Computed values

BN [No. 216], PKA on the B sublattice, primary knock-on atom with 4 bonds to N, initial velocity along [-1 1 0.2], 43° from head-on with a bonded neighbor, aimed 0.3 Å wide of the B atom 2.5 Å ahead, 184-atom system at 0 K / r²SCAN molecular dynamics (remark: not checked against measurements) / stored energy E_stored of the relaxed displacement damage from a primary knock-on atom of 117 eV: 30.17 eV / stored energy E_stored of the relaxed displacement damage from a primary knock-on atom of 128 eV: 36.53 eV
clean silicon (100) surface with p(2×2) dimer buckling, band of the Hf-N stretch of N bonded to two C and Hf (mixed with the rock of CH3 bonded to N; symmetric N-C stretch of CH3 bonded to N; the higher in wavenumber of 2 such; one mode per cell) at the reacting site after the step HfCp(NMe2)3 → Hf(C5H5)(NMe2)2* + NMe2*, simulation cell of 1.2 nm² / r²SCAN+rVV10 (remark: the product may have lower forms) / average interatomic distance in the bonds that stretch: 2.020 angstrom / Cartesian IFC between the bonded atoms in the bond direction: 17.5 eV/Å² / contribution of the assigned motion to the band: 42 %
reaction Al(CH3)3* → Al(CH3)2* + CH3* on Al-terminated γ-TiAl(110) precovered with 4.4 N(CH3)2 per nm², A = 1.37 nm² / rev-vdW-DF2 (remark: this method missed its lab check on clean surfaces' barriers; the saddle has no imaginary mode on a rigid slab; the layer rearranges into a higher form than its reference, and a lower one may exist) / transition-state energy relative to the gas-phase reactant: 0.97 eV
MoS2, PKA on the S sublattice, 2H, atom with 3 Mo neighbours, 150-atom supercell, 0 K, lattice constants from r2SCAN+rVV10, PKA direction ≈3° from [0001], 47° from the direction to a bonded neighbour, path passing 0.2 Å from the S atom 3.1 Å along it / r²SCAN molecular dynamics / greatest distance of the primary recoil atom from its original site for an initial kinetic energy of 32.6 eV: 3.98 angstrom / greatest distance of the primary recoil atom from its original site for an initial kinetic energy of 35.7 eV: 4.32 angstrom
Ge(111) surface with each topmost Ge atom bonded to one H atom, etch step (*Ge)SiH(OH)2 → *GeH + Si(OH)2(g) (Si(OH)2 leaving), in-plane cell area of 1.25 nm² / rev-vdW-DF2//r²SCAN+rVV10 (remark: not checked against measurements) / reaction energy to the adsorbed products, before desorption: 1.45 eV
bare W(110) surface, O atom (bonded to C and Si, and to W of the surface; one of 2 alike) of intact adsorbed Si(OEt)4, areal coverage of 0.88 per square nanometer / RPBE ΔSCF on r²SCAN+rVV10 geometries (remark: not checked against measurements; partly dissociated, with a bond stretched by over 18%; at best metastable, as a reacted form is lower) / core-level O 1s binding-energy shift (relative to O bonded to C and Si in gaseous Si(OEt)4, after adding the adsorbate-free surface's work function): -0.60 eV
α-Al2O3 [R-3c], Hf on Al's site next to a vacancy of Al, charge +2, spin 2, about C1 symmetry, nucleus: O with 3 Al at 1.88 to 1.97 Å, with the most spin / DFT-HSE06 (remark: the ground state is unsure) / ¹⁷O A-tensor eigenvalue of smallest magnitude: 17.0 MHz / ¹⁷O principal hyperfine coupling constant (middle by magnitude): 18.1 MHz / largest-magnitude principal value of the ¹⁷O hyperfine tensor: -75.1 MHz / core-polarization contribution to the ¹⁷O isotropic hyperfine coupling constant: 26.4 MHz
baddeleyite (ZrO2), carbon–chlorine complex (C_O–Cl_O), charge -2, spin 1/2, on the O site with 4 Zr at a mean 2.21 Å and the O site with 3 Zr at a mean 2.09 Å, about C1 symmetry, nucleus: Zr with 7 O at 2.06 to 2.28 Å, 3.11 Å from the atom with the most spin / DFT-HSE06 (remark: hardly checked against measurements for such a metal; much of the isotropic part may be the PAW potential's error; the isotropic part is numerically unsure by about 3 MHz; the orbital term is left out, and may be large; the isotropic part lacks core polarization) / ⁹¹Zr hyperfine interaction tensor eigenvalue closest to zero: 15.9 MHz / zirconium-91 principal hyperfine coupling (intermediate in magnitude): 33.5 MHz / ⁹¹Zr principal hyperfine coupling constant of largest magnitude: 41.1 MHz
reaction 7/2 [Al(N(CH3)2)3]2(g) + [NiCl2]2(g) → Ni2Al3(s) + 4 Al(N(CH3)2)2Cl(g) + 13 CH3NCH2(g) + 13/2 H2(g) / ωB97M-V with measured sublimation enthalpies and rev-vdW-DF2's formation energy of the solid (remark: this method missed its lab check) / 298 K reaction enthalpy: 16.90 eV
m-HfO2, indium–tantalum complex (In_Hf–Ta_Hf), charge 0, atom: In with 7 O at 2.10 to 2.38 Å, part of the defect / HSE06 ΔSCF on r²SCAN geometries (remark: such values missed their lab check, which had only other elements) / In 3d core-level binding energy shift relative to substitutional In on the Hf site in charge state -1: 0.28 eV
wurtzite ZnO [P63mc], Ag on Zn's site next to In on Zn's site, charge +1, spin 1/2, about C1 symmetry, nucleus: Zn with 4 O at 1.95 to 1.99 Å, 3.05 Å from the atom with the most spin / r²SCAN on HSE06 geometries / spin-up minus spin-down electron count in the atom's Voronoi cell: 0.008 electrons
amorphous Ga-Zn oxide (Ga:Zn = 2:1), O atom (bonded to 1 Ga and 2 Zn; 3.15 Å from the defect) at an O vacancy with one H 2.3 Å away (charge -1; as H on metal; the missing O was bonded to 2 Ga and 1 Zn; the metals nearest to the vacant site are Zn at 1.2 Å, Ga at 1.7 Å, Ga at 2.5 Å, Ga at 3.0 Å and Ga at 3.1 Å) / LAK on r²SCAN geometries (remark: such values missed their lab check; a learned potential made the glass; metals trap two of the electrons) / ¹⁷O C_Q: 4.87 MHz